First-principles data

| formula | symmetry | case | theory | remark | net spin moment of the cell [μB] |
|---|---|---|---|---|---|
| SrCuSF | #129 | S-site P, sublattice concentration 1/8 | HSE06 hybrid DFT | doubtful | 1 |